Calculated properties

At the r²SCAN+rVV10 level, CsGdCdTe3 in Cmcm shows an average volume of cesium atoms by Bader partitioning of 39.4 Å3, an average volume of gadolinium atoms by Bader partitioning of 18.9 Å3, an average volume of cadmium atoms by Bader partitioning of 22.3 Å3 and an average volume of tellurium atoms by Bader partitioning of 47.7 Å3. At the r²SCAN shifted to the HSE06 gap level, LaInIrO6 in P-31c shows a n(0) of 2.47, a high-frequency dielectric constant of 6.12, a 589 nm refractive index of 3.32, a double refraction at long wavelengths of 0.206, a birefringence Δn at 589 nm of 0.740 and a photon energy at which the direct absorption coefficient reaches 1 μm⁻¹ of 2.04 eV. At the r²SCAN level, Y10Ga3Bi3 in P-62m shows a spin contribution to the total magnetic moment with SOC of 1.14 μB per formula unit. At the r²SCAN level, Mg5Au4Ga4 in I4/m shows an Au 5d projected DOS at the Fermi level (states/eV per Au atom) of 0.065, a Ga 4s projected DOS at the Fermi level (states/eV per Ga atom) of 0.11 and a Ga 4p projected DOS at the Fermi level (states/eV per Ga atom) of 0.38.